Calculated properties

At the HSE06 level, chalcopyrite AgGaSe2 (space group I-42d) shows a magnetic moment per atom of 0.0 Bohr magnetons per atom.

According to r2SCAN+U, CuV$_2$O$_6$ (space group No. 2) (remark: the magnetic order is undecided) has a magnetic moment per atom of 0.1 Bohr magnetons per atom.

According to r2SCAN, Zr3Ga5 (space group Cmcm) has a magnetic moment per atom of 0.0 Bohr magnetons per atom.

According to r2SCAN, BaZnS$_2$ (space group No. 62) has a magnetic moment per atom of 0.0 Bohr magnetons per atom.

According to r2SCAN+rVV10, KLaZrO4 (space group P4/nmm) has a magnetic moment per atom of 0.0 Bohr magnetons per atom.

At the r2SCAN+rVV10 level, CsAg$_2$InS$_3$ (space group No. 14) shows a magnetic moment per atom of 0.0 Bohr magnetons per atom.

According to r2SCAN+U, Bi$_7$Cu$_{16}$O$_{28}$(PO$_4$) (space group No. 5) has a magnetic moment per atom of 0.0 Bohr magnetons per atom.

At the r2SCAN level, Zr$_2$Ga$_2$AlC$_4$ (space group No. 194) shows a magnetic moment per atom of 0.0 Bohr magnetons per atom.

At the r2SCAN level, BaZn$_2$(PO$_4$)$_2$ (space group No. 14) shows a magnetic moment per atom of 0.0 Bohr magnetons per atom.

At the PBEsol level, Ti$_2$Ge$_3$Si (space group No. 20) shows a magnetic moment per atom of 0.0 Bohr magnetons per atom.

At the r2SCAN level, Tm$_2$GaTe (space group No. 63) (remark: 4f moments left out) shows a magnetic moment per atom of 0.0 Bohr magnetons per atom.

At the HSE06 level, K$_2$(H$_3$PO$_4$)(SeO$_4$) (space group No. 7) shows a magnetic moment per atom of 0.0 Bohr magnetons per atom.